Calculated properties

With a model fitted to full electron-phonon transport (PBEsol, on bands fitted to HSE06's, with spin-orbit coupling), we obtain for cubic Hf3N4 (space group I-43d) a maximum n-type power factor (direction-averaged, from a model fitted to full matrix elements) of 21 μW/(cm K²).

With a model fitted to full electron-phonon transport (PBEsol, on bands fitted to HSE06's), we obtain for Zn2AsN3 (space group Cmc2_1, No. 36) (carriers: electrons) a maximum n-type power factor (direction-averaged, from a model fitted to full matrix elements) of 9.4 μW/(cm K²).

Calculations on LiAsO3 (space group R3c, No. 161) (carriers: electrons) with a model fitted to full electron-phonon transport (PBEsol, on bands fitted to HSE06's) yield a maximum n-type power factor (direction-averaged, from a model fitted to full matrix elements) of 5.0 μW/(cm K²).

Calculations on Zn3MgSe4 (space group I-42m, No. 121) with a model fitted to full electron-phonon transport (PBEsol, on bands fitted to HSE06's) yield a maximum n-type power factor (direction-averaged, from a model fitted to full matrix elements) of 4.8 μW/(cm K²).